We ran r²SCAN on Mg₄Cu₃ in I4/mmm and found that its interband ε2 (3 eV) is 5.9 and its interband ε2 (5 eV) is 2.7. When MnPd₃Pt₂ in Cmmm is calculated with r²SCAN, the plasma frequency is 4.46 eV, the rms Fermi velocity is 3.56 ×10⁵ m/s, the resistivity times mean free path is 10.5 ×10⁻¹⁶ Ω m², the lowest plasma frequency is 3.40 eV, the highest plasma frequency is 4.93 eV and the resistivity times mean free path along best axis is 8.99 ×10⁻¹⁶ Ω m². When LiCdInCl₆ in P3̄1c is calculated with r²SCAN, the volume is 22.9 Å³ per atom. We ran r²SCAN on Hf₂VPt in P4/mmm and found that its resistivity times mean free path along worst axis is 15.6 ×10⁻¹⁶ Ω m² and its spin polarisation of current is -7 %. We ran r²SCAN+U on Li₄Cr₃Sn₂V₃O₁₆ in P1 and found that its mean Bader charge (Li) is 0.89 e, its mean Bader charge (Cr) is 1.86 e, its mean Bader charge (Sn) is 2.56 e, its mean Bader charge (V) is 2.12 e and its mean Bader charge (O) is -1.29 e. We ran HSE on C₃₄H₂₆F₂N₁₀O₄Pd in P1̄ and found that its computed least direct gap is 2.12 eV and its computed band gap with spin-orbit coupling is 2.12 eV. When Al2BiSb in I-42d is calculated with r²SCAN+SOC, the valence split off energy is 1.40 eV, the valence spin splitting is 0.00 meV and the conduction spin splitting is 0.00 meV. When SrPdTe in P6₃/mmc is calculated with r²SCAN+rVV10, the electron density of states mass is 0.079 m_e, the effective density of conduction states at 300 K is 5.6e+17 per cm³, the distance to the next conduction band is 0.50 eV, the hole mass is 0.17 m_e, the hole density of states mass is 0.34 m_e and the effective density of valence states at 300 K is 5e+18 per cm³.